DFT results

| Compound | Symmetry | System | Functional | Remark | Result |
|---|---|---|---|---|---|
| GeBi₂S₂Te₂ | R3m | - | HSEsol | - | theoretical minimum direct band gap 1.282 eV |
| SnGe₂O₆ (001) | C2/c | 8.0 Å film | PBEsol | - | E_surf 1.4 J/m² |
| WMo₃N₂ (100) | Imm2 | 8.4 Å film | PBEsol | - | work function 4.1 eV |
| PtBi₂ | I4/mmm | - | PBEsol | - | density of electronic states g(E) within roughly 0.2 eV on either side of the Fermi level 0.446 states/eV per atom; average band velocity magnitude at EF 7.541 10⁵ m/s; Hill shear modulus 18.13 GPa; Hill Young's modulus EH 49.78 GPa; second-order elastic constant C11 96.26 GPa; second-order elastic constant C12 70.83 GPa |
| Ge2SSe | Pmc21 | sheet, 3 layers | LDA | doubtful | E_vac − E_CBM 3.9 eV |
| Au₃In (100) | Pmmn | 9.6 Å film | PBE+D3(BJ) | - | density of electronic states g(E) within roughly 0.2 eV on either side of the Fermi level 0.437 states/eV per atom |
| Cs₄TeSe₅ | Cm | - | PBE | - | effective mass of electrons 0.55 m₀ |
| ZrGa2-type TiAl₂ (010) | - | 18.1 Å film | LDA | - | E_surf 1.9 J/m² |